Calculated properties

cubic Ba4GeP4 (space group P-43n, No. 218) / r2SCAN+rVV10 / elastic stiffness C11: 88.7 GPa / elastic stiffness C12: 22.8 GPa / elastic stiffness C44: 18.3 GPa
low-temperature NaTiSi2O6 pyroxene / r2SCAN+U / ΔE to next VB (same spin): 0.00 eV
triclinic MnTiV2O6 (space group P1, No. 1) / r2SCAN+U / energy above hull (E_hull): 29 meV per atom / crystal density: 4.76 g/cm³
tetragonal Mn2FeB2 (space group P4/mbm, No. 127) / r2SCAN / volume: 8.9 Å³/atom
K4FeSe4 (space group P42/nmc) / r2SCAN+rVV10 / theoretical bandgap: 0.00 eV
cubic CoZn6 (space group Fm-3m, No. 225) / r2SCAN / net magnetization: 0.13 T / degree of spin polarisation at the Fermi energy: -10 %
triclinic Cs2Zn5(HPO4)6·4H2O (space group P-1, No. 2) / r2SCAN+rVV10 shifted to the HSE06 gap / refractive index at 589 nm nearly normal to the bc plane: 1.55 / n(589 nm) at 24° from the b axis: 1.55 / index of refraction along c at a wavelength of 589 nm: 1.57
orthorhombic Sc2MnSi (space group Amm2, No. 38) / r2SCAN / colour parameter L*: 78 / CIELAB a*: -2 / colour coordinate b*: 7 / colour coordinate C* (CIELAB): 7
Y12Fe6In (space group Im-3) / r2SCAN / density of states at the Fermi level: 0.84 per eV per atom
orthorhombic Pd7Cu2Au3 (space group Fmmm, No. 69) / r2SCAN / real permittivity ε′ at 633 nm: -11 / imaginary relative permittivity (2nk) at 633 nm: 17
rhombohedral BaCaBi4O8 (space group R3m, No. 160) / r2SCAN + SOC / valence-band spin-splitting energy: 3 meV / conduction band spin-splitting energy: 66 meV / spin-splitting coefficient α for conduction electrons: 0.67 eV Å
Sc4Zn3Ge (space group R-3m) / r2SCAN / absorptive part of the interband relative permittivity at 3 eV: 14 / absorptive part of the interband relative permittivity at 5 eV: 9.5
rhombohedral LaYTe2 (space group R-3m, No. 166) / r2SCAN+rVV10 / E_form: -1.70 eV per atom
tetragonal AgZn2GaTe4 (space group I-42m, No. 121) / r2SCAN+rVV10 shifted to the HSE06 gap / theoretical blueshift of the absorption onset from the bandgap: 0.06 eV / photon energy hν at the 10 per micron onset of direct absorption: 2.63 eV / direct optical absorption coefficient α at λ = 589 nm: 3.7 per μm / ideal solar cell efficiency for a 0.5 μm thick absorber with direct absorption only: 25.7 %
tetragonal Ba2Mg4In3Al (space group P-4m2, No. 115) / r2SCAN / per-atom electron population of the occupied Ba(5p) states: 6.0 / barium 5p band centre (filled states only, Fermi level at zero): -13.69 eV / per-atom electron population of the occupied In(5s) states: 1.6 / indium 5s band centre (filled states only, Fermi level at zero): -5.30 eV / per-atom electron population of the occupied In(5p) states: 3.3 / indium 5p band centre (filled states only, Fermi level at zero): -1.41 eV
Sr2MgTcO6 (space group Fm-3m) / r2SCAN / E_form: -2.61 eV per atom